DFT results

| compound | symmetry | case | functional | theoretical energy band gap [eV] | lab value |
|---|---|---|---|---|---|
| ScCrCo6C | F-43m | - | DFT (PBE) | 0.00 | - |
| Li₂BaGeSe₄ | I4̄2m | - | hybrid DFT (HSE06) | 2.27 | band gap = 2.4 eV (tetragonal) |
| Rb₃Hg₂F₇ | I4/mmm | - | G0W0 with spin-orbit coupling | 4.02 | - |
| K₃SeS₂ | Immm | start: HSE06 | GW (G0W0@HSE06) | 4.12 | - |